We ran DFT (r2SCAN) on BaIr2GaAs (space group I4mm) and found that its interband contribution to ε2 at 0.5 eV is 13, its interband contribution to ε2 at 0.75 eV is 17, its interband contribution to ε2 at 1 eV is 18, its interband contribution to ε2 at 1.25 eV is 18, its interband contribution to ε2 at 1.5 eV is 20 and its interband contribution to ε2 at 2 eV is 13.

When Ti2NiRh5 (space group Pbam) is calculated with DFT (r2SCAN), the interband contribution to ε2 at 0.5 eV is 55, the interband contribution to ε2 at 0.75 eV is 49, the interband contribution to ε2 at 1 eV is 46, the interband contribution to ε2 at 1.25 eV is 41, the interband contribution to ε2 at 1.5 eV is 40 and the interband contribution to ε2 at 2 eV is 43.

When TlPbCo2Cl8 (space group R-3) is calculated with r2SCAN+U+rVV10, the magnetic polarization J is 0.25 T and the electron spin polarisation at εF is 5 %.

We ran DFT (r2SCAN) on CaScAl2 (space group P4/mmm) and found that its C11 is 64.6 GPa, its C12 is 48.2 GPa, its C13 is 48.1 GPa, its C33 is 75.6 GPa, its C44 is 66.5 GPa and its C66 is 75.3 GPa.

When C9H10N4O4 (space group P-1) is calculated with r2SCAN+rVV10, the ratio of bulk to shear moduli (K/G) is 2.15, the longitudinal wave speed cL is 3.80 km/s, the shear sound velocity is 2.03 km/s, the Debye velocity is 2.27 km/s, the Debye temp. is 323 K and the κ_min is 1.0 W/m-K.

When ErPO4 (space group I41/amd) is calculated with DFT (r2SCAN), the energy offset between the first and second valence bands is 0.06 eV.

When Y2Pd3PtGe4 (space group P-4m2) is calculated with DFT (r2SCAN), the germanium 4s occupation number per atom is 1.4, the occupied Ge 4s band center relative to the Fermi level is -9.21 eV, the germanium 4p occupation number per atom is 2.9 and the occupied Ge 4p band center relative to the Fermi level is -3.69 eV.

When Y4Fe7Ge6 (space group Im-3m) is calculated with DFT (r2SCAN), the heat of formation is -0.30 eV/atom.

We ran r2SCAN+U on Ac2NiO4 (space group I4/mmm) and found that its electron effective mass is 0.50 m_e.

We ran DFT (r2SCAN) on PdPuOTe2 (space group P4/nmm) and found that its theoretical E_gap is 0.00 eV.

We ran DFT (r2SCAN) on Tl2Cu2US4 (space group C2/m) and found that its E_hull is 0.0 meV/atom, its cohesive energy Ec is 4.17 eV/atom, its mass density is 7.30 g cm⁻³ and its spin-orbit-corrected formation energy per atom is -0.885 eV/atom.

We ran r2SCAN+rVV10 on CsDyGeI6 (space group P312) and found that its electron effective mass is 3.30 m_e.

We ran DFT (r2SCAN) on the 121Sb Mössbauer spectrum of Zr2Ru3Sb2 (space group R3m) and found that its ⟨δ⟩ relative to InSb is 2.86 mm/s.

When PaHSe2 (space group R3m) is calculated with r2SCAN+rVV10, the electron effective mass is 4.80 m_e.

We ran hybrid DFT (HSE06) on Nb2O2F3 (space group C2/c) and found that its largest absolute integrated magnetization in any Nb atomic sphere is 0.21 μ_B.

When FeWN2 (space group P63/mmc) is calculated with DFT (r2SCAN), the magnitude of CQ(N) is 0.228 MHz and the highest N NQR frequency is 0.171 MHz.